Calculated properties

Formula, Space group, Method, Theoretical VBM–CBM gap [eV]
WZrTe4, Pmn21, PBE+D3(BJ), 0.00